A Ga atom (with a share of the trapped electrons; neighbours O at 1.83, 1.90 and 1.91 Å; nearest metal Ga at 2.43 Å; 1.72 Å from the defect) at an O vacancy (charge 0; the missing O was bonded to 2 Ga and 1 Zn; nearest metals Ga at 1.2 Å, Ga at 1.7 Å, Zn at 2.7 Å, Ga at 3.1 Å and Zn at 3.3 Å) in amorphous oxide of Ga and Zn in the atomic ratio 1:1 was studied in LAK ΔSCF on r2SCAN geometries (remark: not checked against measurements; a learned potential made the glass), where its core-level Ga 2p binding-energy shift (relative to its element's mean in the defect-free film) equals -0.33 eV. Within LAK ΔSCF on r2SCAN geometries, a Ga atom (neighbours O at 1.84, 1.89, 1.89, 1.93 and 2.23 Å; nearest metal Ga at 2.86 Å; 3.77 Å from the defect) at an O vacancy (charge +2; the missing O was bonded to 3 Ga; nearest metals Ga at 2.1 Å, Ga at 2.6 Å, Ga at 2.7 Å, Ga at 2.9 Å and Ga at 3.8 Å) in amorphous oxide of Ga and Zn in the atomic ratio 5:1 (remark: not checked against measurements; a learned potential made the glass; includes a lasting rearrangement of the glass; without the cell's charged background, about 0.2 eV higher per unit of positive charge) is found to have a core-level Ga 2p binding-energy shift (relative to its element's mean in the defect-free film) of 0.05 eV.